Calculated properties

Within optB88-vdW//rev-vdW-DF2, the fragmentation of adsorbed SiCl3OCH(CH3)2 into CH3CH(CH3)O and SiCl3 adspecies on Si-terminated TiSi2(111), Strukturbericht C54 (remark: the same calculation in rev-vdW-DF2 missed its lab check; only an estimate, as no saddle converged) is found to have an activation energy from the adsorbed reactant of 1.23 eV and a transition-state energy relative to the gas-phase reactant of 0.49 eV. Within RPBE//rev-vdW-DF2, the elementary step BBB* + * → B2* + B* on Al3Ti(110) with Al termination (remark: the surface itself rearranges; the saddle has no imaginary mode on a rigid slab) is found to have an activation energy from the adsorbed reactant of 1.37 eV. Within r2SCAN+rVV10//rev-vdW-DF2, the reaction CHCHCHC* → CCHCHC* + H* on W(110) (remark: the same calculation in rev-vdW-DF2 missed its lab check) is found to have an activation energy from the adsorbed reactant of 0.68 eV. bond cleavage in Ta(NH2)Cl3* yielding Ta(NH)Cl3* + H* on ε-TaN(10-11) terminated by N atoms was studied in rev-vdW-DF2 (remark: this method missed its lab check; the saddle is mainly another motion than the bond's breaking; further bonds break past the saddle), where its activation energy from the adsorbed reactant equals 0.87 eV. Within RPBE//rev-vdW-DF2, the reaction Ru(hfac)2(CO)* → Ru(hfac)(CO)* + hfac* on Ru(0001) (hfac: hexafluoroacetylacetonate) (remark: the saddle has no imaginary mode on a rigid slab) is found to have an activation energy from the adsorbed reactant of 1.01 eV. SiN* → N* + Si* on Al/Sc-terminated Al3Sc(111) was studied in rev-vdW-DF2 (remark: this method missed its lab check), where its activation energy from the adsorbed reactant equals 0.86 eV. Within RPBE//rev-vdW-DF2, δ-Ni2Si(100) (axes b < a < c), Ni-terminated: cyclo[C(CHCH2)CHCHCHCH]* → cyclo[C(CCH2)CHCHCHCH]* + H* is found to have an activation energy from the adsorbed reactant of 1.29 eV. Within rev-vdW-DF2, the reaction IrO(Cp)* → Ir(Cp)* + O* on Ir(211) (remark: this method missed its lab check) is found to have an activation energy from the adsorbed reactant of 0.35 eV.